DFT results

r²SCAN predicts that SrCaHf2O6 (Imm2, orthorhombic) has a refractive index for light polarized along the a axis of 2.015, a n_b of 2.018 and a refractive index n_c (E ∥ c) of 2.025.
r²SCAN gives Ag2SiS3 (Cc, monoclinic) a n for E ∥ (θ = 78° from z, φ = 180° from x) of 2.443, a n for E ∥ (θ = 12° from z, φ = 0° from x) of 2.501 and a n_b of 2.541.
r²SCAN gives Al10Si2O19 (Pm, monoclinic) a n for E ∥ (θ = 57° from z, φ = 180° from x) of 1.605, a n for E ∥ (θ = 33° from z, φ = 0° from x) of 1.621 and a n_b of 1.644.
r²SCAN predicts that GaAlP2S8 (P222, orthorhombic) has a refractive index for light polarized along the a axis of 1.986, a n_b of 2.074 and a refractive index n_c (E ∥ c) of 1.915.
r²SCAN predicts that Zn2Ge2As3P (C2) has a n_b of 3.523, a n for E ∥ (θ = 10° from z, φ = 180° from x) of 3.523 and a n for E ∥ (θ = 80° from z, φ = 0° from x) of 3.595.
r²SCAN gives P2Se2O9 (Cc) a n for E ∥ (θ = 7° from z, φ = 0° from x) of 1.916, a n_b of 1.982 and a n for E ∥ (θ = 83° from z, φ = 180° from x) of 2.076.
r²SCAN predicts that LiTl3Mo2O8 (P6_3mc, hexagonal) has an ordinary index of refraction n_o (E ⊥ c) of 1.996 and a refractive index n_c (E ∥ c) of 1.972.
r²SCAN predicts that ε-VO(PO4) (Cc) has a n for E ∥ (θ = 28° from z, φ = 0° from x) of 1.974, a n_b of 2.069 and a n for E ∥ (θ = 62° from z, φ = 180° from x) of 2.137.
r²SCAN gives BaAl2Si3O4N4 (Cmc21) a refractive index for light polarized along the a axis of 1.822, a n_b of 1.756 and a refractive index n_c (E ∥ c) of 1.804.
r²SCAN predicts that MoO3 (molybdenum(VI) oxide) (Pc, monoclinic) has a n for E ∥ (θ = 39° from z, φ = 180° from x) of 2.180, a n_b of 2.404 and a n for E ∥ (θ = 51° from z, φ = 0° from x) of 2.426. As measured, MoO3 (Pnma) has a refractive index of 2.3.
r²SCAN gives CsSbClF3 (I-42m, tetragonal) an ordinary index of refraction n_o (E ⊥ c) of 1.715 and a refractive index n_c (E ∥ c) of 1.527.
r²SCAN gives tetragonal SiS2 (I-42d) an ordinary index of refraction n_o (E ⊥ c) of 2.194 and a refractive index n_c (E ∥ c) of 2.218.
r²SCAN gives tetragonal inverse spinel magnesium orthostannate an ordinary index of refraction n_o (E ⊥ c) of 1.803 and a refractive index n_c (E ∥ c) of 1.804.
r²SCAN gives La4Zr3O12 (P1) a n for E ∥ (θ = 61° from z, φ = 52° from x) of 2.081, a n for E ∥ (θ = 44° from z, φ = 178° from x) of 2.112 and a n for E ∥ (θ = 60° from z, φ = −56° from x) of 2.127.
r²SCAN predicts that YCuTe2 (P3m1) has an ordinary index of refraction n_o (E ⊥ c) of 3.294 and a refractive index n_c (E ∥ c) of 3.266.
r²SCAN predicts that Sr2VO3(PO4) (Cm, monoclinic) has a n_b of 1.700, a n for E ∥ (θ = 2° from z, φ = 180° from x) of 1.703 and a n for E ∥ (θ = 88° from z, φ = 0° from x) of 1.739.